{"formula": "bixbyite In2O3", "sg": "Ia-3", "case": "N on O's site, net spin 2 μB at charge +3 and 1 μB at charge +2", "xc": "HSE06 + one-dimensional multiphonon theory", "remark": "from an extrapolated curve; such values missed their lab check badly, and real capture can be far faster", "σn (direct multiphonon, 300 K, q = +3) [cm²]": 1.5e-14, "σn (direct multiphonon, 150 K, q = +3) [cm²]": 3.8e-14, "σn (direct multiphonon, 450 K, q = +3) [cm²]": 8.7e-15, "Cn (300 K, direct multiphonon capture, defect charge q = +3 before capture) [cm³/s]": 3.8e-07, "Ea of the electron capture cross section around 300 K, defect initially in charge state +3 [eV]": -0.04}
{"formula": "HfZrO₄", "sg": "Pc", "case": "O vacancy defect paired with an O vacancy defect, on the O site with 2 Hf + 1 Zr neighbours at a mean 2.11 Å and the O site with 2 Hf + 2 Zr neighbours at a mean 2.19 Å, net spin 0 μB at charge -2 and 1 μB at charge -3", "xc": "HSE06 + one-dimensional multiphonon theory", "remark": "one charge is never the lowest (negative U); the carrier changes its orbital on the way; such values missed their lab check badly, and real capture can be far faster", "σn (direct multiphonon, 300 K, q = -2) [cm²]": 4.8e-19, "σn (direct multiphonon, 150 K, q = -2) [cm²]": 1.8e-20, "σn (direct multiphonon, 450 K, q = -2) [cm²]": 2.4e-18, "Cn (300 K, direct multiphonon capture, defect charge q = -2 before capture) [cm³/s]": 4.1e-12, "Ea of the electron capture cross section around 300 K, defect initially in charge state -2 [eV]": 0.11}
{"formula": "monoclinic HfO₂", "case": "W incorporated on the Hf sublattice paired with Si incorporated on the Hf sublattice, overall spin moment 1 μB when the defect charge is +1, 2 μB when it is 0, metastable arrangement when it is +1", "xc": "r²SCAN + one-dimensional multiphonon theory with HSE06 coupling", "remark": "the carrier changes its orbital on the way; other routes probably dominate; such values missed their lab check badly, and real capture can be far faster", "σn (direct multiphonon, 300 K, q = +1) [cm²]": 7.1e-21}
{"formula": "4H-SiC", "case": "native C interstitial paired with Mg incorporated on the Si sublattice, k-type Si site, M = 0 μB (q = +2), M = 1 μB (q = +1), metastable structure at q = +1", "xc": "DD-r²SCAN + one-dimensional multiphonon theory with HSE06 coupling", "remark": "the same atoms are lower as another defect; such values missed their lab check badly, and real capture can be far faster", "σp (direct multiphonon, 300 K, q = +1) [cm²]": 2.7e-19}
{"formula": "monoclinic Ga₂O₃", "case": "O vacancy defect paired with Zr incorporated on the Ga sublattice, Ga site with 6 O neighbours at a mean 2.00 Å and O site with 3 Ga neighbours at a mean 1.87 Å, magnetic moment 1 μ_B at q = +2 and 0 μ_B at q = +1, metastable configuration at q = +2", "xc": "HSE06 + one-dimensional multiphonon theory", "remark": "one charge is never the lowest (negative U); the pair isn't bound at some charges; from an extrapolated curve; other routes probably dominate; such values missed their lab check badly, and real capture can be far faster", "σn (direct multiphonon, 300 K, q = +2) [cm²]": 1.5e-15, "σn (direct multiphonon, 150 K, q = +2) [cm²]": 3e-16, "σn (direct multiphonon, 450 K, q = +2) [cm²]": 5.2e-15, "Cn (300 K, direct multiphonon capture, defect charge q = +2 before capture) [cm³/s]": 3.3e-08, "Ea of the electron capture cross section around 300 K, defect initially in charge state +2 [eV]": 0.08}
{"formula": "cubic Y₂O₃", "sg": "Ia-3", "case": "Al incorporated on the Y sublattice, yttrium site having 6 oxygen neighbours, mean distance 2.28 Å, excess of spin-up over spin-down worth 0 μB at charge 0 and 1 μB at charge -1", "xc": "HSE06 + one-dimensional multiphonon theory", "remark": "such values missed their lab check badly, and real capture can be far faster", "σn (direct multiphonon, 300 K, q = 0) [cm²]": 8e-16, "σn (direct multiphonon, 150 K, q = 0) [cm²]": 1e-16, "σn (direct multiphonon, 450 K, q = 0) [cm²]": 2.2e-15, "Cn (300 K, direct multiphonon capture, defect charge q = 0 before capture) [cm³/s]": 1.3e-08, "Ea of the electron capture cross section around 300 K, defect initially in charge state 0 [eV]": 0.07}
{"formula": "AlN", "case": "Au incorporated on the Al sublattice, net spin moment: 2 μB for charge 0, 1 μB for charge -1", "xc": "r²SCAN + one-dimensional multiphonon theory with HSE06 coupling", "remark": "from an extrapolated curve; other routes probably dominate; such values missed their lab check badly, and real capture can be far faster", "σp (direct multiphonon, 300 K, q = -1) [cm²]": 5.9e-24}
{"formula": "InGaZnO₄", "sg": "P2/m", "case": "F interstitial paired with W incorporated on the In sublattice, cation-ordered structure, In site coordinated by 6 O, average distance 2.19 Å, total magnetic moment 0 μB for q = +2 and 1 μB for q = +1, metastable configuration for q = +1", "xc": "HSE06 + one-dimensional multiphonon theory", "remark": "such values missed their lab check badly, and real capture can be far faster", "σn (direct multiphonon, 300 K, q = +2) [cm²]": 4e-14, "σn (direct multiphonon, 450 K, q = +2) [cm²]": 3.1e-14, "Cn (300 K, direct multiphonon capture, defect charge q = +2 before capture) [cm³/s]": 9.3e-07, "Ea of the electron capture cross section around 300 K, defect initially in charge state +2 [eV]": -0.01, "σp (direct multiphonon, 300 K, q = +1) [cm²]": 1.2e-24, "σp (direct multiphonon, 450 K, q = +1) [cm²]": 3.2e-23}
{"formula": "GaN", "case": "Mg incorporated on the Ga sublattice paired with Be incorporated on the Ga sublattice, net spin moment: 1 μB for charge +1, 0 μB for charge 0", "xc": "r²SCAN + one-dimensional multiphonon theory with HSE06 coupling", "remark": "one charge is never the lowest (negative U); the spin is unsure; one charge would lose its carrier to a band; from an extrapolated curve; such values missed their lab check badly, and real capture can be far faster", "σp (direct multiphonon, 300 K, q = 0) [cm²]": 2.4e-20}
{"formula": "Si", "case": "C interstitial paired with Zn at a substitutional site, net spin moment: 1 μB for charge +1, 0 μB for charge 0", "xc": "r²SCAN + one-dimensional multiphonon theory with HSE06 coupling", "remark": "it has rearranged away from the named sites; the same atoms are lower as another defect; such values missed their lab check badly, and real capture can be far faster", "σp (direct multiphonon, 300 K, q = 0) [cm²]": 1.4e-16}